Simulation summary

interstitial O near the interface of amorphous HfO2 on amorphous In2O3 (3.4 Å into the amorphous HfO2 from interface 2, bonded to 3 Hf + 1 O at charge 0, bonded to 3 Hf at charge -2) was studied in DFT-HSE06 (remark: one site in one model; one charge is only metastable; this method missed its lab check), where its transition level above valence band of amorphous In2O3 (0/-1) equals 2.63 eV, its transition level below conduction band of amorphous In2O3 (0/-1) equals -0.60 eV, its transition level above valence band of amorphous HfO2 (0/-1) equals 2.66 eV and its transition level below conduction band of amorphous HfO2 (0/-1) equals 2.90 eV.